First-principles data

Q: What does GGA-PBEsol give for LaSbRu2O6 (#146) (remark: doubtful: it includes the strain energy of another functional's geometry)?
A: The E_form is -1.6 eV atom⁻¹.

Task: estimate the PET-OMAD-S (machine-learned potential) result for Sn7Si3 (#44).
Answer: frequency of the lowest Γ-point optical mode (negative values denote imaginary frequencies) 23.01 cm-1

Q: What does PET-MAD-S 1.6 (machine-learned potential) give for NaAg3Al (P6/mmm)?
A: The volume is 19 Å³/atom.

Task: estimate the revPBE result for an isolated sheet of HfTiSe4.
Answer: workfunction 5.2 eV

Q: What does PET-OMAD-S (machine-learned potential) give for Sn2Ge3Se2Te3 (#8) (biaxially strained by -1.5% in the (001) plane)?
A: The elastic strain energy is 3.001 meV atom⁻¹ and the avg. in-plane stress (+ = tension) is -1.159 GPa.

Q: What does r²SCAN give for calcite-type strontium carbonate (+3% [1-100] uniaxial strain, lateral dimensions fixed) (remark: doubtful)?
A: The direction-averaged hole mass m_h (harmonic mean) is 2.733 mₑ.

Q: What does GGA-PBE give for BaAg2ZrTe4 (#35)?
A: The CBM effective mass is 0.51 mₑ.

Q: What does GGA-PBEsol give for Y6ScGaN8 (#10) (biaxially strained by +1.2% in the (001) plane)?
A: The longest center-to-vertex distance in the N coordination polyhedron is 2.459 Å and the lattice strain Δd/d_0 of the (001) planes is -0.637 %.

Q: What does LDA give for GeCO4 (#9) (remark: doubtful: it includes the strain energy of another functional's geometry)?
A: The E_form is -1.5 eV atom⁻¹.

Task: estimate the r²SCAN result for strontium aluminum tantalate (Sr2AlTaO6) (#123) (biaxially strained by +1.5% in the (110) plane).
Answer: unit-cell edge length a 3.944 Å, c-axis length 7.930 Å, density ρ 6.452 g cm⁻³, average nearest-neighbor distance 2.101 Å, minimum first-shell distance around Ta 1.972 Å and longest center-to-vertex distance in the Ta coordination polyhedron 1.978 Å

Task: estimate the GGA-PBEsol result for In3Ga2P3As2 (Imm2).
Answer: unit-cell edge length a 4.077 Å, length of lattice vector b 4.088 Å, c-axis length 29.04 Å, density ρ 4.988 g cm⁻³ and average nearest-neighbor distance 2.474 Å

Q: What does GGA-PBEsol give for NiFe (#166) (+2% [11-20] uniaxial strain, lateral dimensions fixed) (remark: doubtful)?
A: The elastic strain energy is 3.933 meV atom⁻¹.

Q: What does PBE+U give for Sr3VIr2O9 (#194)?
A: The unit-cell edge length a is 5.590 Å and the c-axis length is 14.19 Å.

Task: estimate the MACE-MPA-0 (machine-learned potential) result for In2Al4N3As3 (#8) (remark: without LO-TO splitting).
Answer: highest-frequency Γ mode without LO–TO splitting 624 cm-1

Task: estimate the GGA-PBE result for GaPb3 (P63/mmc) (+3% biaxial strain in the (0001) plane, other dimensions held) (remark: doubtful).
Answer: elastic strain energy 13.39 meV atom⁻¹

Task: estimate the HSE result for an isolated sheet of gold monochloride (AuCl) (using the AuBr cell parameters).
Answer: ionisation energy 6.6 eV